First-principles data

Crystal; Case; Theory; Remark; Result
Hf0.5Zr0.5O2 (polar orthorhombic, No. 29) doped with Y and Ta on 6.25% and 6.25% of the cation sites respectively; (001) film, 0% biaxial strain, Hf14Zr14Y2Ta2O64 SQS cell, single domain, axis 1 = long axis, axis 3 ∥ P (fluorite reference); r2SCAN+rVV10; -; "e33 (clamped-ion) 0.64 C m⁻²; internal-strain contribution to the piezoelectric constant e33 -2.18 C m⁻²; clamped-ion elastic constant C33 437 GPa"
clean a-Al2O3 slab; reaction SiMe3(NMe2) → SiMe3* + NMe2* (dissociative adsorption), slab area 1.11 nm² per cell; RPBE//r2SCAN+rVV10; "not checked against measurements; one patch of a glass that a learned potential made"; "energy change on reactant adsorption (adsorbed minus separated) -0.78 eV; ΔE_rxn (separated reactants → product) -0.75 eV; reaction energy (from the separated reactants to the product, at the best site found) -1.33 eV"
the gas-phase dissociative electron attachment e⁻ + SbHBr2 → SbHBr + Br⁻; -; CCSD(T)//ωB97X-D3(BJ); not checked against measurements; thermochemical threshold Eth(0 K) -0.58 eV
Ni_6/ML-MoSe2 (ML = monolayer); unreacted with the surface; HSE06+D3(BJ)//r2SCAN+rVV10; "the same calculation in r2SCAN+rVV10 missed its lab check; the program warned about an electronic state; the flat form isn't level"; energy of the heaped or upright form less the flat-lying form -1.12 eV